{"compound": "ordered Sr0.5Ca0.5Si2", "space_group": "I-4m2, No. 119", "method": "HSE06", "density of states within about 0.2 eV of the Fermi level [states/eV per atom]": 0.234}
{"compound": "Sc2V3O8", "space_group": "C2/m", "method": "PBEsol", "net magnetic moment [μB per atom]": 0.38}
{"compound": "MgPb4S4Se", "space_group": "Imm2", "method": "r2SCAN", "hole mass (harmonic mean over directions) [m_e]": 0.239}
{"compound": "Sr2LaTaO6", "space_group": "P2_1/c, No. 14", "system": "neutral Ta_La defect, 40-atom simulation cell", "method": "HSE06", "remark": "doubtful: the moment doesn't fit the electron count, so bands are partly filled on this k-mesh", "calculated widest gap near the Fermi level [eV]": 3.599, "calculated gap between filled and empty levels [eV]": 0.000, "net spin moment of the cell [μB]": 1.5, "largest spin moment on one atom [μB]": 0.519}
{"compound": "CdHg2Zn3Te6", "space_group": "P31m, No. 157", "method": "Stillinger-Weber (force field)", "transverse speed of sound in a polycrystal [km/s]": 1.659, "elastic Debye temperature [K]": 176.5}
{"compound": "MnCo3Al4", "space_group": "P4/mmm, No. 123", "method": "PBEsol", "net magnetic moment [μB per atom]": 0.22}
{"compound": "Cs2CeI6", "space_group": "Fm-3m", "system": "(111) surface, 6.8 Å film", "method": "HSE06", "electron affinity [eV]": 4.48}
{"compound": "ordered GeSe0.5Te0.5", "space_group": "P2_1/m, No. 11", "system": "ultrathin sheet, N = 2 layers", "method": "optPBE-vdW", "ionization potential [eV]": 4.43}
{"compound": "MgZn3Se3Te", "space_group": "P3m1, No. 156", "system": "Bi_Te defect, substitution level 1/4", "method": "HSEsol", "remark": "doubtful", "calculated widest gap near the Fermi level [eV]": 0.448, "net spin moment of the cell [μB]": 0.000, "largest spin moment on one atom [μB]": 0.000}
{"compound": "W3MoSe3Te5", "space_group": "P3m1, No. 156", "system": "Bi_W defect (next to 6 Se), substitution level 1/9", "method": "rVV10", "calculated gap between filled and empty levels [eV]": 0.000}
{"compound": "In7P2Sb5", "space_group": "Cm, No. 8", "system": "Cd_In defect (site 4 of 7), substitution level 1/21", "method": "r2SCAN", "lattice constant a [Å]": 7.780, "lattice constant b [Å]": 4.490, "lattice constant c [Å]": 26.00, "mean distance from the doped site to its 4 nearest neighbours [Å]": 2.773, "change in volume per atom [%]": -0.435}
{"compound": "Mn6CoPt", "space_group": "P4/mmm, No. 123", "system": "Ni_Co defect, substitution level 1/4", "method": "PBEsol", "remark": "doubtful", "density of states within about 0.4 eV of the Fermi level [states/eV per atom]": 0.849, "spin polarisation near the Fermi level [%]": -6.86, "net spin moment of the cell [μB]": 8.78, "largest spin moment on one atom [μB]": 2.591}
{"compound": "Zr3TiS4Se4", "space_group": "Cm, No. 8", "method": "r2SCAN+D3(BJ)", "density [g/cm³]": 4.503, "mean distance to the nearest neighbour [Å]": 2.552, "lattice constant a [Å]": 25.01, "lattice constant b [Å]": 3.671, "lattice constant c [Å]": 6.356, "β of the conventional cell [°]": 104.6}
{"compound": "Co3Tl2O8", "space_group": "C2/m, No. 12", "method": "PET-OMat-S (machine-learned potential)", "volume [Å³ per atom]": 11.4}
{"compound": "NaCrSe2", "space_group": "R3m, No. 160", "system": "As_Se defect (site 2 of 2), substitution level 1/14", "method": "HSE06", "remark": "doubtful: it includes the strain energy of another functional's geometry", "substitution energy [eV]": 2.27}
{"compound": "YCoGe2", "space_group": "Cmcm, No. 63", "method": "HSE06", "density of states within about 0.2 eV of the Fermi level [states/eV per atom]": 0.326}
{"compound": "ZrAu2Al2", "system": "film with its surfaces parallel to the (100) planes, around 8 angstroms thick, outermost aluminum swapped out for indium", "method": "PBEsol", "remark": "doubtful: the cells may differ in a second way, such as a distortion that only some of them made, so their differences needn't come from the stated change", "distance from a replaced site to the nearest atom of the rest of the film [Å]": 2.735}
{"compound": "Al2Te2ClI", "space_group": "Cm, No. 8", "method": "MN15", "calculated widest gap near the Fermi level [eV]": 4.167, "calculated gap between filled and empty levels [eV]": 4.167}
{"compound": "CsY2F7", "space_group": "Cmmm, No. 65", "system": "neutral V_F defect (site 3 of 3), 40-atom simulation cell, with respect to the elemental phases", "method": "N12", "remark": "doubtful: it includes the strain energy of another functional's geometry", "formation energy [eV]": 6.91}
{"compound": "PdSbF6", "space_group": "Fm-3m, No. 225", "method": "WC", "remark": "doubtful: this method may have relaxed the cell to another structure than the given one", "density of states within about 0.2 eV of the Fermi level [states/eV per atom]": 0.478}
{"compound": "BaTiO3 (barium titanium oxide)", "space_group": "C222_1, No. 20", "system": "Y_Ba defect (site 1 of 2), substitution level 1/6", "method": "r2SCAN", "substitution energy [eV]": 0.14}
{"compound": "K2NaBi", "space_group": "P6_3/mmc, No. 194", "method": "r2SCAN", "calculated widest gap near the Fermi level [eV]": 0.388, "calculated gap between filled and empty levels [eV]": 0.388}
{"compound": "MoPd5(10-10) surface", "space_group": "P-62m, No. 189", "system": "film thickness 16.5 Å", "method": "r2SCAN", "density of states within about 0.2 eV of the Fermi level [states/eV per atom]": 0.957}
{"compound": "Al2Mo5", "space_group": "R-3m, No. 166", "method": "LDA", "density of states within about 0.4 eV of the Fermi level [states/eV per atom]": 0.830}